Simulation summary

We ran r²SCAN on K3BaIrO5 in P1 and found that its max. atomic moment is 0.82 μ_B, its magnetization is 0.00 T and its energy gain of the FM state over the most stable alternative spin configuration is -4 meV per magnetic atom. We ran r2SCAN+U on Ni9O10 in P4/m and found that its max. atomic moment is 1.71 μ_B, its magnetization is 0.00 T, its abs((N_↑ − N_↓)/(N_↑ + N_↓)) at E_F is 0.0 % and its energy gain of the FM state over the most stable alternative spin configuration is -28 meV per magnetic atom. We ran r²SCAN on MnCoSi2 in P21 and found that its max. atomic moment is 1.79 μ_B, its magnetization is 0.54 T, its abs((N_↑ − N_↓)/(N_↑ + N_↓)) at E_F is 68 % and its energy gain of the FM state over the most stable alternative spin configuration is 16 meV per magnetic atom. When HfFeAs in Pnma is calculated with r²SCAN, the max. atomic moment is 2.46 μ_B, the magnetization is 0.00 T, the abs((N_↑ − N_↓)/(N_↑ + N_↓)) at E_F is 0.0 % and the energy gain of the FM state over the most stable alternative spin configuration is -32 meV per magnetic atom. We ran r2SCAN+U on KNiRuO4 in P21/m (remark: the magnetic order is undecided) and found that its max. atomic moment is 1.56 μ_B, its magnetization is 0.12 T, its abs((N_↑ − N_↓)/(N_↑ + N_↓)) at E_F is 100 % and its energy gain of the FM state over the most stable alternative spin configuration is -118 meV per magnetic atom. When LaFeC2 in Amm2 is calculated with r²SCAN, the max. atomic moment is 1.98 μ_B, the magnetization is 0.00 T, the abs((N_↑ − N_↓)/(N_↑ + N_↓)) at E_F is 0.0 % and the energy gain of the FM state over the most stable alternative spin configuration is -116 meV per magnetic atom. When Ba3Co3O8 in Amm2 is calculated with r2SCAN+U, the max. atomic moment is 2.72 μ_B, the magnetization is 0.00 T and the energy gain of the FM state over the most stable alternative spin configuration is -29 meV per magnetic atom. We ran r²SCAN on KRhF7 in C2/m and found that its max. atomic moment is 1.05 μ_B, its magnetization is 0.26 T and its energy gain of the FM state over the most stable alternative spin configuration is 0.0 meV per magnetic atom. We ran r2SCAN+rVV10 on Li2TcI6 in C2/m and found that its max. atomic moment is 2.33 μ_B, its magnetization is 0.00 T and its energy gain of the FM state over the most stable alternative spin configuration is -11 meV per magnetic atom. When Rb2CuF4 in Cmce is calculated with GGA-PBE, the max. atomic moment is 0.70 μ_B, the magnetization is 0.09 T and the energy gain of the FM state over the most stable alternative spin configuration is 0.0 meV per magnetic atom. We ran r²SCAN on NaNi2O4 in I41/amd (remark: the magnetic order is undecided) and found that its max. atomic moment is 0.49 μ_B, its magnetization is 0.16 T, its abs((N_↑ − N_↓)/(N_↑ + N_↓)) at E_F is 100 % and its energy gain of the FM state over the most stable alternative spin configuration is 2 meV per magnetic atom. We ran r²SCAN on Cs2NiF5 in P4/mmm and found that its max. atomic moment is 0.81 μ_B, its magnetization is 0.00 T and its energy gain of the FM state over the most stable alternative spin configuration is -101 meV per magnetic atom.